Computed values

ordered Ge₀.₂₅Si₀.₇₅O₂ (P4̄), substitutional As impurity at the O site (As_O) (next to 2 Si), 1 in every 16 substituted
functional: LDA
net spin moment of the cell: 1 μB
largest spin moment on one atom: 0.323 μB